PBE+U run on Li3CuV2O6 in C2/m finished: lattice parameter a = 5.093 angstrom, unit-cell parameter b = 9.076 angstrom, c-axis lattice parameter = 5.102 angstrom, β (conventional cell) = 105.6 degrees